TaVMoC2 (R3m, rhombohedral), (11-20) surface plane, film 4.5 angstroms in thickness by r2SCAN meta-GGA => work function 3.76 eV
HfIn2, thin film exposing the (001) face, ~13 Å thick by N12 => work function 3.62 eV
Mn4CuS8 (F-43m, cubic), (001) surface plane, film 9.2 angstroms in thickness by HSEsol (remark: not the ground state; doubtful: this k-mesh is coarse for a metal) => work function 5.84 eV
CoPt2Cu2 (R3m), (11-20) surface, 4.0 Å film by DFT (PBEsol) => work function 4.95 eV
Cr2AlC (R-3m), (11-20) surface, 4.2 Å film by HSE06 hybrid DFT => work function 4.11 eV
Zr2NiZn3, thin film exposing the (10-10) face, ca. 9 Å thick, in the ordered crystal's own setting by r2SCAN meta-GGA (remark: doubtful) => work function 3.60 eV
Au6AgIn3 (P21/m, monoclinic), (010) surface plane, film 4.6 angstroms in thickness by HSE06 hybrid DFT (remark: doubtful) => work function 4.38 eV
VNi3 (Pmmn, orthorhombic), (001) surface plane, film 8.7 angstroms in thickness by r2SCAN meta-GGA => work function 4.95 eV
WRu2 (I41/amd, tetragonal), (001) surface plane, film 11.7 angstroms in thickness by DFT (PBEsol) => work function 4.98 eV
MoPd5, thin film exposing the (10-10) face, ~8 Å thick ({11-20} of the parent hexagonal lattice), outermost Pd replaced by Pt by SCAN+rVV10 => work function 5.43 eV
Rb2TcBr2I4 (C2/m, monoclinic), (001) surface plane, film 6.3 angstroms in thickness by r2SCAN+SOC (remark: doubtful: a label or description may not fit the structure that was computed) => work function 5.29 eV
Mn2Ga2Si, thin film exposing the (0001) face, film thickness ~10 Å, plane indexed on the ordered lattice, Pb replacing the outermost Ga atoms by SOGGA => work function 3.95 eV
Ti3V2N4 (C2/m, monoclinic), (001) surface plane, film 6.2 angstroms in thickness by HSE06 hybrid DFT => work function 3.90 eV
Fe2Mo (P63/mmc, hexagonal), (10-10) surface plane, film 4.0 angstroms in thickness by PBEsol+SOC => work function 4.50 eV
BaCaPt (P4/nmm, tetragonal), (100) surface plane, film 11.8 angstroms in thickness by r2SCAN+rVV10 => work function 2.72 eV
Au2Zn3 (Fdd2, orthorhombic), (100) surface plane, film 4.6 angstroms in thickness by r2SCAN meta-GGA (remark: doubtful) => work function 4.56 eV
MoRh (P4/mmm, tetragonal), (110) surface plane, film 11.5 angstroms in thickness by HSE06 hybrid DFT => work function 4.43 eV
Au3InGaSb, thin film exposing the (100) face, film thickness ~8 Å, plane indexed on the ordered lattice, Al replacing the outermost In atoms by r2SCAN meta-GGA => work function 4.35 eV
CoMnS3 (P21/m, monoclinic), (010) surface plane, film 11.4 angstroms in thickness by r2SCAN meta-GGA (remark: doubtful) => work function 5.45 eV
Co4PdNi (P3m1, trigonal), (11-20) surface plane, film 7.6 angstroms in thickness by SOGGA => work function 4.50 eV
La4PdNi (P4/mcc, tetragonal), (101) surface plane, film 7.1 angstroms in thickness by HSE06 hybrid DFT => work function 2.86 eV
MoNiB2, (001) film, about 13 Å thick (on the ordered crystal's own axes), with Ir for the outermost Ni by r2SCAN meta-GGA => work function 4.82 eV
IrNi3CuAl5 (P4mm, tetragonal), (110) surface plane, film 8.2 angstroms in thickness by r2SCAN meta-GGA => work function 4.87 eV
PdAu2Cu2Zn2 (C2/m), (001) surface, 6.3 Å film by optB88-vdW => work function 4.76 eV